## Zn4ZrSb2As2 (P4/mmm), S substituting for As (4-fold site), 25% S
LDA results
near-Fermi-level density of states (DOS, window half-width ≈ 0.4 eV): 0.333 states/eV per atom

## YScFe4 (F-43m, cubic)
PBE results
near-Fermi-level density of states (DOS, window half-width ≈ 0.4 eV): 0.870 states/eV per atom
electron spin polarization in an energy window around EF: -4.83 %
maximum local spin moment: 1.670 Bohr magnetons